Computed values

| compound | case | method | remark | result |
|---|---|---|---|---|
| amorphous Al2O3 with 7.2 OH per nm² | reaction SiMe2Cl2 → SiMe2Cl* + Cl* (with one of the surface's OH pulled off it and onto the Si in the product's settled form, so that the unit has no bond to the surface; SiMe2Cl2 = dichlorodimethylsilane), 1.11 nm² cell | HSE06-D3(BJ)//r2SCAN+rVV10 | not checked against measurements; a product has no bond to the surface, and might desorb; one patch of a glass that a learned potential made; the slab has a lower form | energy of the adsorbed products relative to the separated reactants, with surface annealing -1.48 eV |
| amorphous Si3N4, surface groups: 4.3 NH2/nm² + 4.3 NH/nm² | reaction N-H* + Al(iBu)3 → N-Al(iBu)2* + isobutane (Al(iBu)3 = triisobutylaluminium), 2.33 nm² of surface per supercell | rev-vdW-DF2//r2SCAN+rVV10 | not checked against measurements; its edge-sharing tetrahedra may be unusually reactive; one patch of a glass that a learned potential made; the slab has a lower form | final-state energy with products adsorbed, relative to reactants at infinite separation -2.68 eV; net reaction energy with reactants and products at infinite separation -2.29 eV; overall energy change from isolated reactants to isolated products (with annealing of the surface) -2.40 eV; energy of desorption of the volatile product 0.39 eV |
| TiN(111), with a full layer of NH in the places of the next N | reaction N-H* + HfCp(NMe2)3 → N-Hf(NMe2)3* + CpH (HfCp(NMe2)3 = (cyclopentadienyl)tris(dimethylamido)hafnium), 0.93 nm² cell | rev-vdW-DF2//r2SCAN+rVV10 | not checked against measurements | final-state energy with products adsorbed, relative to reactants at infinite separation -0.36 eV; net reaction energy with reactants and products at infinite separation 0.07 eV; energy of desorption of the volatile product 0.43 eV |
| clean NiAl(110) surface | reaction [C4H9S]* + MoO2Cl2 → Cl* + [C4H9S]MoO2Cl at a full inhibitor layer of butanethiol (bound by BuSH → C4H9S* + ½ H2; 6.5 per nm²), 0.92 nm² of surface per supercell | optB88-vdW//r2SCAN+rVV10 | not checked against measurements | net reaction energy with reactants and products at infinite separation 0.37 eV |
| Si(100)-(2×1), with one H on each dimer atom, carrying the product of Mo(PhEt)2 → Mo(PhEt)* + PhEt (with further changes of bonds) | reaction MoH2(PhEt)* + H2 → MoH2(H2)* + PhEt, 1.18 nm² of surface per supercell | rev-vdW-DF2//r2SCAN+rVV10 | not checked against measurements; a structure isn't fully relaxed; the precursor's own reaction is doubtful | net reaction energy with reactants and products at infinite separation 2.83 eV |
| Si0.5Ge0.5(100) with OH on each dimer's Si and H on its Ge, on alternate sides of the row | reaction O-H* + Ru(tmm)(CO)3 → O-Ru(CO)3(tmm·H)* (Ru(tmm)(CO)3 = tricarbonyl(trimethylenemethane)ruthenium), 1.22 nm² of surface per supercell | HSE06-D3(BJ)//r2SCAN+rVV10 | not checked against measurements; one random arrangement of the alloy | final-state energy with products adsorbed, relative to reactants at infinite separation -0.66 eV |
| (101)-oriented α-cristobalite SiO2 with single ≡Si–OH groups at a surface concentration of 4.9 nm⁻² | reaction Ru(PhEt)(Et-chd) → Ru(PhEt)* + Et-chd (with further changes of bonds; Ru(PhEt)(Et-chd) = (1-ethyl-1,4-cyclohexadiene)(ethylbenzene)ruthenium), 1.63 nm² of surface per supercell | rev-vdW-DF2//r2SCAN+rVV10 | not checked against measurements | overall energy change from isolated reactants to isolated products (with annealing of the surface) 0.63 eV |
| bare Ru(0001) | reaction HfCl4 → HfCl3* + Cl* at a full inhibitor layer of CF3C2H4SH (bound by CF3C2H4SH → C3H4SF3* + ½ H2; 5.7 per nm²), less one molecule per cell,, 1.57 nm² cell | r2SCAN+rVV10 | not checked against measurements; the inhibitors move aside, over an unknown barrier; the reference layer relaxed to a lower form | final-state energy with products adsorbed, relative to reactants at infinite separation -0.76 eV |
| bare Mo(110) | reaction MoF6 → MoF4* + F* + F* at a full inhibitor layer of pyridine (bound by pyridine → C5H4N* + ½ H2; 4.6 per nm²), less one molecule per cell,, 1.54 nm² cell | r2SCAN+rVV10 | not checked against measurements; the inhibitors move aside, over an unknown barrier | final-state energy with products adsorbed, relative to reactants at infinite separation -3.66 eV |
| Ru(0001) surface covered by disordered RuO2 with 3.8 OH/nm² (Ru native-oxide model) | reaction RuCpEt(CO)2 → Ru(C5H5)(CO)2* + Et* (RuCpEt(CO)2 = dicarbonyl(cyclopentadienyl)(ethyl)ruthenium), 1.57 nm² of surface per supercell | optB88-vdW//r2SCAN+rVV10 | not checked against measurements; its electronic state is in doubt; one patch of a glass that a learned potential made | energy of the adsorbed products relative to the separated reactants, with surface annealing -0.39 eV |
| amorphous HfO2 with 6.7 OH per nm² after the reaction O-H* + Ru(C6H6)(chd) → O-Ru(C6H6)(chd·H)* | reaction Ru(C6H6)(chd·H)* + H2 → RuH(C6H6)* + chd·H2, 1.19 nm² of surface per supercell | r2SCAN+rVV10 | not checked against measurements; one patch of a glass that a learned potential made | overall energy change from isolated reactants to isolated products (with annealing of the surface) -0.17 eV |
| bare W(110) surface | reaction [C6H5O3P]H* + Hf(NMe2)4 → [C6H5O3P]Hf(NMe2)3* + HNMe2 (Hf(NMe2)4 = tetrakis(dimethylamido)hafnium) at a full inhibitor layer of phenylphosphonic acid (bound by PhPO3H2 → PC6H6O3* + ½ H2; 2.0 per nm²), 1.48 nm² of surface per supercell | r2SCAN+rVV10 | not checked against measurements; other bonds change too | final-state energy with products adsorbed, relative to reactants at infinite separation -3.44 eV; net reaction energy with reactants and products at infinite separation -3.22 eV |
| bare cubic TaN(100), distorted | reaction Hacac → C5H8O2* (in which its C bonds to the surface's N; Hacac = acetylacetone (enol)), 1.54 nm² of surface per supercell | r2SCAN+rVV10 | not checked against measurements; a structure isn't fully relaxed; the ideal slab's distortion is peculiar to this cell | final-state energy with products adsorbed, relative to reactants at infinite separation -2.39 eV |
| amorphous WO3 surface bearing 4.1 OH groups per square nanometer, a model of the native oxide on W metal | reaction C5H13O3Si* + H2O → C5H14O3Si + OH* at a full inhibitor layer of trimethoxy(propyl)silane (bound by Si(nPr)(OMe)3 + H* → SiC5H13O2* + CH4O; 2.0 per nm²), 1.46 nm² of surface per supercell | optB88-vdW//r2SCAN+rVV10 | r2SCAN+rVV10 missed its lab check on layers' densities and losses; one patch of a glass that a learned potential made | final-state energy with products adsorbed, relative to reactants at infinite separation -0.14 eV; net reaction energy with reactants and products at infinite separation 1.22 eV; energy of desorption of the volatile product 1.36 eV |
| bare Pt(111) surface | reaction Ru(EtCp)(NC4H4) → C11H12NRu* + H* (by C-H scission; Ru(EtCp)(NC4H4) = (ethylcyclopentadienyl)(pyrrolyl)ruthenium), 1.07 nm² of surface per supercell | r2SCAN+rVV10 | not checked against measurements; its electronic state is in doubt | energy of the adsorbed products relative to the separated reactants, with surface annealing -3.06 eV |
| hydroxylated m-ZrO2(-111) with 4.5 × 10¹⁴ bridging OH/cm² | reaction Zr(NMe2)4 → Zr(NMe2)4* (between the inhibitors; Zr(NMe2)4 = tetrakis(dimethylamido)zirconium) at a full inhibitor layer of butanethiol (bound by BuSH + OH* → C4H9S* + H2O; 3.0 per nm²), less one molecule per cell,, 1.33 nm² of surface per supercell | ωB97M-V//r2SCAN+rVV10 | not checked against measurements | final-state energy with products adsorbed, relative to reactants at infinite separation -2.31 eV |
| wurtzite CoO(0001) with 5.7 bridging OH per nm² (a model of cobalt's native oxide) | reaction O-[C6H11]* + HfCl4 → O-HfCl3* + [C6H11]Cl* at a full inhibitor layer of 3-hexyne (bound by hexyne + H* → C6H11*; 2.8 per nm²), less one molecule per cell,, 1.40 nm² cell | optB88-vdW//r2SCAN+rVV10 | not checked against measurements; other bonds change too; this method nearly closes the oxide's gap | final-state energy with products adsorbed, relative to reactants at infinite separation -1.48 eV |
| OH-terminated hexagonal La2O3(0001) at a coverage of 10.0 OH nm⁻² | reaction [C6H6N]* + MoO2Cl2 → Cl* + [C6H6N]MoO2Cl at a full inhibitor layer of aniline (bound by aniline + OH* → C6H6N* + H2O; 3.3 per nm²), less one molecule per cell,, 1.20 nm² of surface per supercell | optB88-vdW//r2SCAN+rVV10 | not checked against measurements; the slab has a lower form; the surface has many forms, and lower ones may exist | net reaction energy with reactants and products at infinite separation -0.78 eV |
| 4H-SiC(0001) with 1 ML of H (one atop each surface Si) | reaction Si-H* + Mo(PhEt)2 → Si-Mo(PhEt)(PhEt·H)* (Mo(PhEt)2 = bis(ethylbenzene)molybdenum), 0.98 nm² of surface per supercell | ωB97M-V//r2SCAN+rVV10 | not checked against measurements; a structure isn't fully relaxed; on the hexagonally stacked one of this polytype's two terraces; other bonds change too | final-state energy with products adsorbed, relative to reactants at infinite separation 2.28 eV |
| bare Cu(111) surface | reaction Cu-[C4H11Si]* + HfCl4 → Cu-HfCl3* + [C4H11Si]Cl at a full inhibitor layer of butylsilane (bound by SiH3(nBu) → SiC4H11* + ½ H2; 6.1 per nm²), less one molecule per cell,, 1.48 nm² of surface per supercell | r2SCAN+rVV10 | not checked against measurements | final-state energy with products adsorbed, relative to reactants at infinite separation 1.61 eV; net reaction energy with reactants and products at infinite separation 0.80 eV |
| Cu2O(100) with 5.6 bridging OH per nm² (a model of copper's native oxide), carrying the product of O-H* + Mo(NtBu)2(NMe2)2 → O-Mo(NtBu)2(NMe2)* + HNMe2 | reaction Mo(NtBu)2(NMe2)* + H2 → MoH(NtBu)2* + HNMe2, 1.43 nm² of surface per supercell | rev-vdW-DF2//r2SCAN+rVV10 | not checked against measurements | final-state energy with products adsorbed, relative to reactants at infinite separation 0.06 eV; net reaction energy with reactants and products at infinite separation 0.88 eV; energy of desorption of the volatile product 0.82 eV |
| O-Ru(EtCp)*-modified a-Ta2O5 (4.7 OH per square nanometre), the chemisorbed product of O-H* + Ru(EtCp)(NC4H4) → O-Ru(EtCp)* + pyrrole | reaction Ru(EtCp)* + H2 → RuH* + EtCpH, 1.27 nm² of surface per supercell | optB88-vdW//r2SCAN+rVV10 | not checked against measurements; one patch of a glass that a learned potential made; the slab has a lower form | final-state energy with products adsorbed, relative to reactants at infinite separation -0.07 eV; net reaction energy with reactants and products at infinite separation 2.13 eV; energy of desorption of the volatile product 2.20 eV |
| Ge(100)-(2×1):H with one H per dimer atom | reaction Ge-H* + SiHCl3 → Ge-Cl* + SiH2Cl2, 1.28 nm² of surface per supercell | rev-vdW-DF2//r2SCAN+rVV10 | not checked against measurements | final-state energy with products adsorbed, relative to reactants at infinite separation -0.15 eV; net reaction energy with reactants and products at infinite separation 0.09 eV; energy of desorption of the volatile product 0.23 eV |
| amorphous TiO2 (4.1 OH/nm²) after O-H* + RuCp2 → O-Ru(C5H5)* + CpH | reaction Ru(C5H5)* + H2 → RuH* + CpH, 1.46 nm² of surface per supercell | r2SCAN+rVV10 | not checked against measurements; a structure isn't fully relaxed; one patch of a glass that a learned potential made; the reference surface relaxed to a lower form | net reaction energy with reactants and products at infinite separation 3.05 eV |